A Nb(Hf)-La(Hf) pair in monoclinic HfO₂ (charge 0, atom: Nb with 7 O at 1.87 to 2.24 Å, part of the defect) was studied in HSE06 ΔSCF on r2SCAN geometries (remark: such values missed their lab check, which had only other elements), where its Nb 3d core-level shift with respect to Nb_Hf in the +1 charge state equals -0.36 eV.